Formula & Space group & System & Functional & Remark & Result \\
\hline
W at the Cu/β-Si$_3$N$_4$ coincidence phase boundary, (111) plane of Cu against (0001) plane of β-Si$_3$N$_4$ & - & 1 solute per 0.50 nm², 9:1 surface unit cell match, twist angle 0°, Si$_3$N$_4$ strain -0.3% and -0.3% & r²SCAN & not checked against measurements; an idealized interface, with no sites tried inside the Si3N4; the conductor would break within itself first; the fracture surfaces are metastable; includes a transfer of charge that parted faces wouldn't have & free-surface segregation energy, solute on the Si$_3$N$_4$ fracture surface, referenced to a substitutional site in bulk copper (negative if bound) -0.74 eV \\
bare (10$\bar{1}$0)-oriented GaN substrate & - & etch step CH3Cl(g) → CH3 (on 1 N) + Cl (on 1 Ga) (CH3Cl breaking its C-Cl bond), computational cell spanning 0.99 nm² in the surface plane & rev-vdW-DF2//r2SCAN+rVV10 & not checked against measurements & reactant adsorption energy (negative if bound) -0.74 eV; relative energy of the product (separated reactants = 0) -2.30 eV \\
gaseous Mo(iPr)F5 & - & name: pentafluoro(isopropyl)molybdenum & ωB97X-D3(BJ) & - & ZPE 2.910 eV \\
elementary step H$_2$O* + F* → HF* + OH* on Rh(111) & - & - & harmonic transition-state theory on rev-vdW-DF2 & this method missed its lab check on barriers; a lower minimum lies just before the saddle & log10(k$_f$/s⁻¹) at 200 °C, per site at unit coverages 11.5; log10(k$_f$/s⁻¹) at 300 °C, per site at unit coverages 11.8; log10(k$_f$/s⁻¹) at 400 °C, per site at unit coverages 12.0 \\
LaYO$_3$ (perovskite) & - & Pnma (No. 62), unstressed, pseudo-cubic axes ordered a ≤ b ≤ c & r2SCAN+rVV10 & - & cell parameter a 4.225 Å; cell parameter along the b axis 4.225 Å; c 4.245 Å; volume per f.u. 75.74 Å³ \\
gas-phase reaction [CdI2]2 → 2 CdI2 & - & - & a collision-limit estimate on r2SCAN-D4//PBE0-D3(BJ) & not checked against measurements & upper-limit estimate of log10(k$_∞$ / s⁻¹) at T = 200 °C 7.3; upper-limit estimate of log10(k$_∞$ / s⁻¹) at T = 300 °C 9.0; upper-limit estimate of log10(k$_∞$ / s⁻¹) at T = 400 °C 10.1 \\
gas-phase reaction Mo(MeCp)(CO)2(NO) + NH3 → Mo(NH2)(CO)2(NO) + MeCpH & - & - & transition-state theory on CCSD(T)//PBE0-D3(BJ) & not checked against measurements; the saddle lies below the separated products; the barrier from the reactants' complex may be much higher & log10(k′/s⁻¹), with k′ the pseudo-first-order rate constant at 100 Pa co-reactant and 200 °C -15.5; log10(k′/s⁻¹), with k′ the pseudo-first-order rate constant at 100 Pa co-reactant and 300 °C -12.4; log10(k′/s⁻¹), with k′ the pseudo-first-order rate constant at 100 Pa co-reactant and 400 °C -10.2 \\
reaction in which water breaks the Si-Br bond of aqueous SiH$_3$-Br & - & extra explicit H2O: 3, medium: pure water, mechanism: associative & LC-ωPBE-D3(BJ)/SMD//B3LYP-D4 & this method missed its lab check; no saddle was found, so a constrained structure stands in for it; in ωB97M-V/SMD it lies below a neighboring minimum, so is no barrier from that side & Gibbs free energy change at 25 °C from the separated reactants to transition state 1 (Si-O bond-forming step) 19.2 kJ mol⁻¹ \\
isolated neutral Y–Ir diatomic system & - & lowest-energy state found, zero impact parameter, as a function of c.m. collision energy & scalar-relativistic Hartree-Fock & not checked against measurements & apsis of the collision at 300 eV 0.949 Å; apsis of the collision at 1000 eV 0.712 Å; apsis of the collision at 3000 eV 0.522 Å \\
amorphous InGaZnO_x (In/Ga/Zn molar ratio 5/1/3) & - & O atom (neighbours Ga at 1.82 Å (which has 3 O), In at 2.08 Å (5 O), In at 2.19 Å (6 O); 2.92 Å from the defect) at an O vacancy (charge +1; the missing O was bonded to 1 In, 1 Ga and 1 Zn; nearest metals Ga at 1.6 Å, Zn at 1.7 Å, In at 2.3 Å, Zn at 3.4 Å and In at 3.5 Å) & r²SCAN & not checked against measurements; a learned potential made the glass; it may ionize in a larger cell; this form is never the stable one in HSE06 & ¹⁷O isotropic hfcc -54.2 MHz; principal value of A(¹⁷O) with the smallest magnitude -42.1 MHz; ¹⁷O hyperfine coupling A$_{yy}$ (intermediate-magnitude principal value) -42.5 MHz; principal value of A(¹⁷O) with the largest magnitude -77.9 MHz \\
am-InGaZnO$_4$ & - & Ga atom (neighbours O at 1.85, 1.86 and 1.97 Å; H at 1.55 Å; nearest metal Ga at 2.99 Å; 1.55 Å from the defect) at interstitial H (charge -1; as H on metal; nearest metals Ga at 1.6 Å, Zn at 2.9 Å, Ga at 3.2 Å, In at 3.2 Å and Ga at 3.3 Å) & HSE06 ΔSCF on r2SCAN geometries & not checked against measurements; a learned potential made the glass; usually not the lowest form at this charge; without the cell's charged background, about 0.2 eV higher per unit of positive charge & gallium 2p core-level binding energy minus its mean value in the film without defects -0.22 eV \\
initially bare Al(110), after adsorbing 2.2 H per nm² & - & 0.90 nm² cell & r2SCAN+rVV10 & from a provisional projection & avg. ICOHP (Al–Al back bonds, intact), before modification, surface Al binding 1 added H -2.21 eV; ⟨ICOHP⟩ of intact Al–Al backbonds, after modification, surface Al with 1 added H -1.94 eV \\
amorphous InGaZnO_x (In/Ga/Zn molar ratio 1/1/4) & - & O atom (bonded to 1 In and 2 Ga; 1.89 Å from the defect) at interstitial H (charge +1; as a hydroxyl; nearest metals Ga at 2.4 Å, Zn at 2.6 Å, In at 2.6 Å, Ga at 3.1 Å and Ga at 3.5 Å) & HSE06 on r2SCAN geometries & such values missed their lab check; a learned potential made the glass & ¹⁷O quadrupolar coupling constant C_Q 3.84 MHz \\
ordered In$_{0.125}$Al$_{0.875}$N & Cm & gold-for-aluminum substitution, chemically ordered alloy, 4b site, 4 N neighbors, mean bond length 1.90 Å & r2SCAN with HSE06 band edges & spin-orbit coupling matters here, and is left out; less sure for a partly filled d or f shell; a charge may not be stable; a lower state may be missing; the host's gap may be too narrow & (+/2+) thermodynamic transition level above the valence band edge 0.27 eV; (+/2+) thermodynamic transition level below the conduction band edge 4.26 eV \\
AlH3 adsorbed on Al/Co-terminated CoAl(110) & - & - & detailed balance with unit sticking on rev-vdW-DF2 & this method missed its lab check on binding energies & log₁₀ of the desorption rate coefficient in s⁻¹ at 200 °C -22.2; log₁₀ of the desorption rate coefficient in s⁻¹ at 300 °C -15.6; log₁₀ of the desorption rate coefficient in s⁻¹ at 400 °C -11.0 \\
Ta(N(CH3)2)2 adsorbed on N-terminated ε-TaN(10-11) & - & - & r2SCAN+rVV10//rev-vdW-DF2 & the same calculation in rev-vdW-DF2 missed its lab check & formation energy w.r.t. Ta(s) + CH$_4$(g) + NH$_3$(g) + H$_2$(g) 1.39 eV \\
one N atom replacing one O atom in amorphous In-Ga-Zn oxide (In:Ga:Zn atomic ratio 5:1:6) & - & O site coordinated by two In (2.03, 2.09 Å) and two Zn (2.05, 2.44 Å) in the pristine host & HSE06 (relaxed in HSE06) & a learned potential made the glass; not checked against measurements, and a related check on crystals missed; one site in one model & (0/+) thermodynamic transition level below the conduction band edge 0.15 eV; (-/0) thermodynamic transition level below the conduction band edge 0.52 eV; (-/+) thermodynamic transition level above the valence band edge 1.92 eV; (0/+) thermodynamic transition level above the valence band edge 2.10 eV; (-/0) thermodynamic transition level above the valence band edge 1.74 eV \\
2H-aluminum nitride & - & aluminum interstitial, charge +2, spin 1/2, about C3v symmetry, nucleus: N with 4 Al at 1.88 to 1.90 Å, 4.72 Å from the atom with the most spin, mean of 3 alike & r2SCAN on HSE06 geometries & this charge is never the stable one; rough, as it's sensitive to the k-mesh; in a test radical the isotropic part was over 25% off the all-electron value & ¹⁴N Fermi contact hyperfine constant 3.36 MHz; b(¹⁴N) in A∥ = a + 2b 0.14 MHz \\
CH$_3$NH$_2$(a) → CH$_3$(a) + NH$_2$(a) at the Al-terminated RuAl(100) surface & - & - & harmonic transition-state theory on r2SCAN+rVV10//rev-vdW-DF2 & the same calculation in rev-vdW-DF2 missed its lab check on barriers & log10 k$_b$ (s⁻¹ per site, unit coverages) at 300 °C -10.5; log10 γ at 300 °C, γ = reaction probability per gas-surface collision -8.9 \\
Cu-for-Si substitution at the (211) twin boundary in C11b MoSi$_2$ & - & Γ = 1/0.85 atoms/nm² & RPBE & not checked against measurements & change in Griffith work of interfacial separation per solute atom (Rice-Wang, negative if embrittling), solute at the energetically preferred site on either fracture surface 0.23 eV \\
gaseous NbF & - & name: niobium monofluoride & r2SCAN-D4//ωB97X-D3(BJ) & the triplet is spin-contaminated, so the true gap may differ much & triplet energy relative to the quintet (without ZPE) 0.64 eV \\
cyclo-CH(O)CHCHCHCHCH adsorption structure on Mo(321) & - & - & rev-vdW-DF2 & - & closest O(ads)–Mo(surf) contact 2.11 Å; closest C(ads)–Mo(surf) contact 2.20 Å; d(O–C) in the adsorbate 1.47 Å; maximum C–C bond distance in the adsorbate 1.55 Å \\
isolated neutral Lu–Tl diatomic system & - & lowest state found, classical two-body scattering using the repulsive portion of V(R), COM collision energy & scalar-relativistic Hartree-Fock & not checked against measurements & momentum transfer cross-section σ$_{mt}$ at a collision energy of 100 eV 5.87 Å²; momentum transfer cross-section σ$_{mt}$ at a collision energy of 300 eV 3.77 Å²; momentum transfer cross-section σ$_{mt}$ at a collision energy of 1000 eV 2.22 Å²; momentum transfer cross-section σ$_{mt}$ at a collision energy of 3000 eV 1.30 Å² \\
second transition state in the aqueous cleavage of the Si-O bond of Si(OSiH3)2F-OSiH3 (a cluster model of SiO2) by water (helped by H2PO4⁻) & - & 3 further explicit waters, etchant at 1 mol/L, associative path; at this point: H transfer & B3LYP-D4/C-PCM & - & r(Si–O_leaving) 1.686 Å; magnitude of the unstable-mode frequency 232 1/cm \\